Simulation summary

With DFT-r2SCAN, we obtain for cubic TiC a mass density of 4.91 g/cc, an E$_{coh}$ of 7.12 eV per atom and an electronic DOS g(E$_{F}$) of 0.123 per eV per atom. In experiments on TiC (Fm-3m), the density is 4.91 g/cm³ (293 K) and the cohesive energy is 7.33 eV per atom (NaCl type).

Calculations on Zr$_{2}$CsI$_{5}$ (P$\bar{1}$) with r2SCAN+rVV10 yield a mass density of 5.18 g/cc, a signed distance to the hull of all other phases (positive above) of 44 meV per atom and an E$_{coh}$ of 3.69 eV per atom.

With DFT-r2SCAN, we obtain for ScTi4N4 (I4/m) a mass density of 4.94 g/cc, a signed distance to the hull of all other phases (positive above) of 38 meV per atom, an E$_{coh}$ of 6.48 eV per atom and an electronic DOS g(E$_{F}$) of 0.32 per eV per atom.

With r2SCAN+rVV10, we obtain for Y$_{5}$Ge$_{4}$Se$_{14}$ (P1) a mass density of 5.44 g/cc, a signed distance to the hull of all other phases (positive above) of 34 meV per atom and an E$_{coh}$ of 4.58 eV per atom.

With DFT-r2SCAN, we obtain for Dy$_{15}$AsO$_{24}$ (R3) a mass density of 8.09 g/cc and a signed distance to the hull of all other phases (positive above) of 44 meV per atom.

Calculations on Sc2NiBi2 (R3m) with HSE06+D3 yield a mass density of 8.73 g/cc and a signed distance to the hull of all other phases (positive above) of 24 meV per atom.

With DFT-r2SCAN, we obtain for Zr$_{6}$Hf$_{6}$Mg$_{2}$CaLi$_{18}$N$_{24}$ (C2/m) a mass density of 6.06 g/cc, a signed distance to the hull of all other phases (positive above) of 11 meV per atom and an E$_{coh}$ of 5.28 eV per atom.

Calculations on NbCuO$_{3}$ (R3c) with DFT-r2SCAN yield a mass density of 6.12 g/cc, a signed distance to the hull of all other phases (positive above) of 79 meV per atom and an E$_{coh}$ of 5.87 eV per atom.

Calculations on InCd$_{4}$Ti$_{4}$B$_{6}$ (P3m1) with DFT-PBEsol yield a mass density of 6.86 g/cc, a signed distance to the hull of all other phases (positive above) of 37 meV per atom and an electronic DOS g(E$_{F}$) of 0.37 per eV per atom.

With DFT-r2SCAN, we obtain for CoSn2 (I4/mcm) a mass density of 9.04 g/cc, a signed distance to the hull of all other phases (positive above) of 112 meV per atom, an E$_{coh}$ of 3.64 eV per atom and an electronic DOS g(E$_{F}$) of 0.29 per eV per atom.

With r2SCAN+rVV10, we obtain for Mo$_{16}$Ta$_{18}$SrAs$_{4}$ (P4/mmm) (spin polarization neglected) a mass density of 12.60 g/cc, an E$_{coh}$ of 6.97 eV per atom and an electronic DOS g(E$_{F}$) of 0.547 per eV per atom.

With r2SCAN+rVV10, we obtain for CsRb5Mg5Br2Cl14 (I4mm) a mass density of 3.12 g/cc, a signed distance to the hull of all other phases (positive above) of 25 meV per atom and an E$_{coh}$ of 3.54 eV per atom.

Calculations on AgNb2F12 (P-1) with r2SCAN+rVV10 yield a mass density of 4.22 g/cc, a signed distance to the hull of all other phases (positive above) of -5 meV per atom and an E$_{coh}$ of 4.79 eV per atom.

With r2SCAN+rVV10, we obtain for Th13O14Te12 (P-3m1) a mass density of 8.23 g/cc, a signed distance to the hull of all other phases (positive above) of 232 meV per atom and an E$_{coh}$ of 6.71 eV per atom.

With r2SCAN+rVV10, we obtain for InOF (P2$_{1}$/c) a mass density of 6.16 g/cc and an E$_{coh}$ of 4.37 eV per atom. In the lab, InOF (Fddd) shows a density of 6.6 g/cm³.

With DFT-r2SCAN, we obtain for Al$_{2}$Zn$_{4}$AgLiO$_{8}$ (Pc) a mass density of 4.99 g/cc, a signed distance to the hull of all other phases (positive above) of 62 meV per atom and an E$_{coh}$ of 4.56 eV per atom.